Simulation summary

crystal	space group	system	lab value	method	remark	vacuum work function [eV]
NiCu(10-11) surface	No. 166	8.5 Å thin film	-	r2SCAN+rVV10	-	4.68
La6C2N(010) surface	No. 12	3.6 Å thin film	-	r²SCAN	-	2.41
Cu8Al3(100) surface	No. 12	11.9 Å thin film	-	GGA-PBEsol	-	4.49
Ir4Rh(110) surface	No. 87	4.3 Å thin film	-	v2-sregTM	-	5.14
ZrGe3	-	(001) film, about 10 Å thick, with Sc for the outermost Zr	-	r²SCAN	-	4.37
Be4B	P4/nmm	(100) surface, 5.0 Å film	-	HSE06	-	4.69
HfZrAsP(11-20) surface	No. 160	3.7 Å thin film	-	LDA	-	4.42
Ta2WGe3Si3(001) surface	No. 5	6.6 Å thin film	-	optB88-vdW	-	4.44
GaAl2PAs2(001) surface	No. 71	11.3 Å thin film	-	HSE06	doubtful	4.64
HfIn2	-	(001) thin film, roughly 13 Å in thickness, outermost In sites occupied by Al	-	r²SCAN	-	4.02
SnTiNb2S8	No. 5	two-dimensional crystal, 2L	-	r2SCAN+D3(BJ)	-	5.62
Nb4B2SnAs(11-20) surface	No. 187	5.0 Å thin film	-	r²SCAN	-	3.99
Mg2Rh(110) surface	No. 63	12.4 Å thin film	-	r2SCAN+rVV10	-	3.60
Bi3Se3O(0001) surface	No. 176	15.1 Å thin film	-	GAM	-	3.36
PtZn3(100) surface	No. 59	6.5 Å thin film	-	GGA-PBEsol	doubtful	4.76
Pt2Al	-	(100) thin film, roughly 11 Å in thickness, outermost Pt sites occupied by Ir	-	r²SCAN	-	4.67
Ti5C4O(001) surface	No. 71	7.6 Å thin film	-	HSEsol	-	3.58
Mg2Rh3Ge2	R-3m	(10-11) surface, 10.9 Å film	-	r2SCAN+SOC	-	4.18
Rb2HgGeSe4(001) surface	No. 121	10.4 Å thin film	-	GGA-PBEsol	-	5.21
Zr4IrGa(100) surface	No. 97	9.9 Å thin film	-	HSE06	-	3.28
SrAg5In(100) surface	No. 119	7.2 Å thin film	-	GGA-PBEsol	-	4.06
SrCa2Au3	P4/mmm	(110) surface, 5.1 Å film	-	HSE06	-	2.49
DySe(001) surface	No. 225	11.5 Å thin film	-	r²SCAN	-	2.24
γ-MnO2	C2/m	(001) surface, 6.0 Å film	MnO2 (β, P42/mnm): work function 5.38 eV (pyrolytic, high vacuum after heat treatment)	GGA-PBEsol	not the ground state; doubtful	6.64
NbVCo2	P4/mmm	(110) surface, 5.9 Å film	-	GGA-PBEsol	-	4.33
TaWCo4(10-10) surface	No. 186	8.1 Å thin film	-	r²SCAN	-	4.42
Ti4SnPN2(11-20) surface	No. 187	7.8 Å thin film	-	rev-vdW-DF2	-	3.73
Hf6ZnSn2	P-62m	(10-10) surface, 19.8 Å film	-	HSE06	-	4.01
BaPdCuGa2(110) surface	No. 129	10.9 Å thin film	-	GGA-PBEsol	-	3.37
LaInO(100) surface	No. 129	6.1 Å thin film	-	r2SCAN+D4	-	2.81
Zr5Ru(100) surface	No. 12	10.2 Å thin film	-	r²SCAN	-	3.39
CrRh2(010) surface	No. 63	6.8 Å thin film	-	HSE12s	doubtful: the cells may be in different spin or electronic states, so their differences needn't come from the stated change	4.59